We ran DD-RSH-CAM with spin-orbit coupling on rhombohedral BiGaO3 (space group R3c, rhombohedral) and found that its computed energy by which the lowest direct gap exceeds the band gap with the DD-RSH-CAM functional is 0.13 eV.
When cubic K2TlBi (space group Fm-3m, cubic) is calculated with r2SCAN+rVV10, the K0 is 19 GPa.